{"formula": "Cr3AgN", "sg": "P-4m2, No. 115", "xc": "HSE03", "max. atomic spin moment m_s [μ_B]": 2.717}
{"formula": "ZrS2", "sg": "Fm-3m", "xc": "LDA (VWN)", "remark": "doubtful", "electronic density of states near the Fermi level (within about 0.2 eV) [states/eV per atom]": 0.219}
{"formula": "LaRhGe3", "sg": "I4mm", "case": "-1.5% biaxial strain in the (110) plane", "xc": "MACE-MPA-0 (machine-learned potential)", "volume per atom [A^3/atom]": 20.0}
{"formula": "Pb2SnTiO6", "sg": "Pmm2", "xc": "r2SCAN meta-GGA", "E_form [eV atom⁻¹]": -2.05}